Crystal	Space group	System	Theory	Remark	Result
Ba2Ir2In3Sn	Cm	-	r²SCAN	-	formation energy from the elements -0.53 eV atom⁻¹
CaGd2O4	Cmcm	-	r²SCAN	-	mean atomic spin moment of gadolinium including its induced spin density 7 μ_B
ZrNbMn2	P4/mmm	-	r2SCAN + spin-orbit coupling	-	MAE density 0.53 MJ/m³; E_MAE 0.11 meV per magnetic atom; anisotropy field 2.0 T; hardness parameter κ 1.23; theoretical maximum energy product 87 kJ/m³; net spin magnetization 0.66 T
GeSc6Te2	Pnma	-	r²SCAN	-	⟨V_Bader⟩(Sc) 16.6 Å3; ⟨V_Bader⟩(Ge) 33.4 Å3; ⟨V_Bader⟩(Te) 36.8 Å3
Ca3O6W	R-3	-	r2SCAN shifted to the HSE06 gap	-	long-wavelength limit of the optical refractive index n∞ 1.95; electronic contribution to the dielectric constant 3.79; RI at 589 nm 1.99; long-wavelength birefringence 0.021; optical birefringence at 589 nm 0.022; V-number 28
Sm3OsO7	Cmcm	-	r²SCAN	-	μ_net without 4f moments 0.00 μB per formula unit
SnHPO4	P21/c	-	r2SCAN+rVV10	-	single-crystal elastic constant C11 91.3 GPa; single-crystal elastic constant C12 18.1 GPa; single-crystal elastic constant C13 38.9 GPa; single-crystal elastic constant C22 49.7 GPa; single-crystal elastic constant C23 4.8 GPa; single-crystal elastic constant C33 62.1 GPa
Ag2Ba4Zn	I4/mmm	-	r²SCAN	-	dNN(Ba–Ag) 3.53 Å; dNN(Ba–Zn) 3.53 Å
AlBaGaS4	P4/nbm	-	r2SCAN + spin-orbit coupling	-	SOC-induced valence-band spin splitting 0.00 meV; coefficient α of the SOC-induced valence-band spin splitting 0.00 eV Å; CB spin splitting 0.00 meV; CB spin-splitting coefficient α 0.00 eV Å
Sr3Pd2	P4/mbm	-	r²SCAN	-	Pd 4d orbital occupancy per atom 9.7; DOS-weighted average of E − EF over occupied Pd 4d states -2.51 eV
La(OH)S	P21/m	-	r²SCAN	-	computed min. direct gap 3.39 eV
In2Pa2S5	Cmce	-	r2SCAN+rVV10	-	⟨V_Bader⟩(In) 28.2 Å3; ⟨V_Bader⟩(Pa) 18.8 Å3; ⟨V_Bader⟩(S) 25.2 Å3
Ba3Nb4O12	Im-3m	-	r²SCAN	-	reflectance dip wavelength 640 nm; reflectivity at the dip wavelength 0.0 %
AcO6PuTl2	C2/m	-	r2SCAN+U	-	dNN(Pu–O) 1.99 Å; dNN(Ac–O) 2.48 Å; dNN(Tl–O) 2.88 Å
CaMnN4Ti2	Cmcm	-	r²SCAN	-	ρλ product along the least favorable axis 57.3 ×10⁻¹⁶ Ω m²
Fe6InLa12	Im-3	-	r²SCAN	-	⟨V_Bader⟩(La) 29.3 Å3; ⟨V_Bader⟩(Fe) 24.5 Å3; ⟨V_Bader⟩(In) 46.0 Å3
PuB4	P4/mbm	-	r²SCAN	-	maximum local spin magnetic moment μ_spin within a sphere 4.50 μ_B; energy by which the best altermagnetic configuration is favored over the best non-altermagnetic one -147 meV per magnetic atom
AlAu2SrZn	I-4m2	-	r²SCAN	metallic, and in good metals electrons carry most of the heat	bulk/shear modulus ratio 3.99; longitudinal sound velocity 3.35 km/s; shear-wave speed cs 1.45 km/s; mean sound speed 1.64 km/s; θD 176 K; κL,min 0.45 W m-1 K-1
Ba3N8PuRe2	P-3m1	-	r²SCAN	-	formation energy from the elements -1.02 eV atom⁻¹
CdPPd5	P4/mmm	-	r²SCAN	-	mean ε2 over 800–2500 nm (interband only, no Drude term) 35
Ga3Ir2La3	C2/m	-	r²SCAN	-	Ga 4s orbital occupancy per atom 1.2; DOS-weighted average of E − EF over occupied Ga 4s states -6.26 eV; Ga 4p orbital occupancy per atom 2.1; DOS-weighted average of E − EF over occupied Ga 4p states -2.10 eV
AcZnGeI	R-3m	-	r2SCAN+rVV10	-	ΔE(VB1–VB2) 0.00 eV
B2GeNb2Ru5	P4/mbm	99Ru Mössbauer spectroscopy	r²SCAN	-	mean IS (vs. metallic Ru) -0.24 mm/s
MgPt2SrTi	I-4m2	-	r²SCAN	-	g(EF) 0.78 per eV per atom
Ac(CN2)Br	P21/m	-	r²SCAN	-	cell volume per atom 18.4 Å³ per atom
Pd6SnY2	P-3m1	-	r²SCAN	-	Drude plasma energy ħΩ_p 4.05 eV; RMS Fermi velocity 5.36 ×10⁵ m/s; bulk resistivity × electron mean free path 17.7 ×10⁻¹⁶ Ω m²; lowest Drude plasma frequency 3.12 eV; maximum plasma frequency 5.47 eV; electrical resistivity times electron mean free path (ρ·λ) for transport along the best axis 10.1 ×10⁻¹⁶ Ω m²
Y2Ti3Sn4	Pnma	-	r²SCAN	-	Fermi-level DOS projected onto Y 4d orbitals (per eV per Y atom) 0.45; Fermi-level DOS projected onto Ti 3d orbitals (per eV per Ti atom) 1.00; Fermi-level DOS projected onto Sn 5s orbitals (per eV per Sn atom) 0.012; Fermi-level DOS projected onto Sn 5p orbitals (per eV per Sn atom) 0.18
C24H16F4N2O4	P-1	-	r2SCAN+rVV10	-	electric field gradient Vzz at N -7.64 ×10²¹ V/m²; electric field gradient asymmetry η at the nitrogen nucleus 0.22; modulus of the nitrogen nuclear quadrupole coupling e²Qq/h 3.78 MHz; highest pure quadrupole resonance frequency of nitrogen 3.04 MHz
Ga6InMg	Pmm2	-	r²SCAN	-	modulus of the indium nuclear quadrupole coupling e²Qq/h 99.9 MHz; highest pure quadrupole resonance frequency of indium 16.6 MHz
GaIn5Zn	C2/c	-	r²SCAN	-	Bader partial charge averaged over Zn sites -0.06 e; Bader partial charge averaged over In sites 0.04 e; Bader partial charge averaged over Ga sites -0.14 e
C8H20Br4N2Pb	P21/c	-	r2SCAN shifted to the HSE06 gap + spin-orbit coupling	-	computed absorption threshold measured from the band-gap energy 0.00 eV; photon energy at which the direct absorption coefficient reaches 10 μm⁻¹ 3.53 eV; linear absorption coefficient (direct transitions, 589 nm) 0.00 per μm; ideal solar conversion efficiency of a 0.5 micron thick PV cell without phonon-assisted absorption 15.2 %
AuMgZn3	P21/m	-	r²SCAN	-	cell volume per atom 16.6 Å³ per atom